r2SCAN+rVV10 run on Si44O66 model of amorphous SiOₓ with x = 1.5, reaction Si-O + HCl → Si-Cl + H-O of one molecule with one Si-O bond, single bond of length 1.66 Å chosen for a low saddle-point energy, nearest neighbours 3 O and 1 Si for the attacked Si and 2 Si for the leaving O, angle at the latter 121° (remark: the glass is a bond-switching model) finished: zero-point correction to the energy of the molecule beside the bond before it reacts (relative to the free gas and the empty glass) = 0.06 eV, zero-point correction to the reaction energy (from the free gas and the empty glass) = 0.14 eV
DD-PBE0 on HSE06 geometries run on B1 MgO, V_Mg-Na_Mg pair, charge state +1, spin S = 2, roughly C2v local symmetry finished: net spin on all the Mg atoms = -0.05 electrons, net spin on all the Na atoms = 0.00 electrons, net spin on all the O atoms = 4.05 electrons
rev-vdW-DF2 run on hydroxylated monoclinic-phase HfO2 (001), bridging OH density 7.6 per nm², ordered monolayer of the silanetriol C12H28O3Si (O-H* + R-Si(OH)3 → O-Si(OH)2R* + H2O, R = dodecyl), 1-molecule cell, 3.79 molecules/nm² (remark: not checked against measurements; the silanes aren't cross-linked) finished: reaction energy per molecule (from the uncoated surface and the gas, negative if favourable) = -2.05 eV, reaction energy per area (from the uncoated surface and the gas, negative if favourable) = -7.8 eV/nm²
one-shot HSE06 on r2SCAN+rVV10 orbitals and geometries run on antipolar Pbca ZrO2 (001) slab in vacuum (6 cation layers), indexed using lattice parameters 10.1, 5.3 and 5.1 Å, nothing adsorbed, 2 Y-for-Zr substitution(s) with 1 O vacancy per 53 Å² cell, dopants at the film center (remark: not checked against measurements; the doped film is only metastable; the k-mesh can miss a band edge) finished: ionisation energy (face with the higher vacuum level) = 7.72 eV, ionisation energy (face with the lower vacuum level) = 7.30 eV, electron affinity (face with the higher vacuum level) = 2.66 eV, electron affinity (face with the lower vacuum level) = 2.24 eV, theoretical band gap (counting any surface states) = 5.06 eV
r2SCAN meta-GGA run on amorphous In-Ga-O with In:Ga = 2:1, O atom (bonded to 3 In and 1 Ga; 2.99 Å from the defect) at an O vacancy holding one H (charge +1; as H on metal; the missing O was bonded to 2 In and 2 Ga; nearest metals Ga at 1.8 Å, In at 2.2 Å, Ga at 2.3 Å, In at 2.4 Å and Ga at 3.4 Å) (remark: not checked against measurements; a learned potential made the glass; the structure isn't a minimum in HSE06; without the cell's charged background, about 0.2 eV higher per unit of positive charge; with the core hole its sign may differ) finished: initial-state O 1s binding-energy shift (relative to its element's mean in the defect-free film) = 0.06 eV, initial-state O 1s binding-energy shift (relative to the same atom without the defect) = 0.03 eV
DD-PBE0 on HSE06 geometries run on α-quartz SiO2, S_O-Al_Si pair, charge 0, spin 1/2, about C1 symmetry, nucleus: O with 1 Si at 1.59 Å and 1 Al at 1.69 Å, 3.01 Å from the atom with the most spin finished: isotropic ¹⁷O hyperfine coupling a = -1.42 MHz, axial ¹⁷O hyperfine coupling b (A∥ = a + 2b) = -2.48 MHz, quadrupole coupling eQVzz/h of ¹⁷O = -3.97 MHz, net spin on the atom (in its Voronoi cell) = 0.013 electrons
ωB97X-D3(BJ) run on protolytic elimination of HF from SiFI3 + HI to form SiI4 in the gas phase finished: Si-F distance (reacting bond in the first reactant) = 1.59 Å, Si-F Mayer bond order (reacting bond in the first reactant) = 1.19, Hirshfeld charge on the Si in the first reactant = 0.27 e, H-I distance (reacting bond in the second reactant) = 1.61 Å, H-I Mayer bond order (reacting bond in the second reactant) = 0.99
HSE06 on r2SCAN geometries run on amorphous Ga-Zn oxide (Ga:Zn = 2:1), O atom (bonded to 3 Ga; 3.90 Å from the defect) at interstitial H (charge -1; as a hydroxyl; nearest metals Ga at 2.4 Å, Ga at 2.4 Å, Ga at 2.7 Å, Zn at 2.8 Å and Ga at 3.1 Å) (remark: such values missed their lab check; a learned potential made the glass; metals trap two of the electrons; includes a lasting rearrangement of the glass) finished: quadrupole coupling C_Q of ¹⁷O = 5.60 MHz
r2SCAN ΔSCF run on cubic Y2O3, O_i-Al_Y pair, charge +2, on the Y site with 6 O at 2.25 to 2.33 Å, atom: Y with 6 O at 2.19 to 2.69 Å, 3.6 Å from the defect (remark: such values missed their lab check, which had only other elements) finished: core-level Y 3d binding-energy shift (relative to the same site in the perfect crystal) = 0.88 eV, core-level Y 3d binding-energy shift (relative to the mean over Y's sites in the perfect crystal) = 0.86 eV, initial-state part of the Y 3d shift (relative to the same site in the perfect crystal) = 0.89 eV, final-state (screening) part of the Y 3d shift (relative to the same site in the perfect crystal) = -0.01 eV
RPBE//rev-vdW-DF2 run on the reaction Al(CH3CH(CH2)CH3)(Cp)* → Al(CH3CH(CH2)CH3)* + (Cp)* on Al-terminated Ni2Al3(10-11) (remark: this method puts whole depositions too far uphill) finished: reaction energy (each species adsorbed separately) = -1.17 eV
ωB97M-V//ωB97X-D3(BJ) run on gaseous BMe3(thf), name: trimethyl(tetrahydrofuran)boron finished: change in the cation's energy on relaxing from the neutral's geometry = -1.39 eV
PBEsol on HSE06 geometries run on HfZrO4 (space group Pc), La on Zr's site next to W on Hf's site, polar orthorhombic phase, Hf and Zr in alternate (001) planes, charge -1, spin 1, about C1 symmetry, nucleus: Zr with 7 O at 2.04 to 2.25 Å, 3.43 Å from the atom with the most spin (remark: not checked against measurements; the sign means little, as η is near 1) finished: quadrupole coupling eQVzz/h of ⁹¹Zr = 15.3 MHz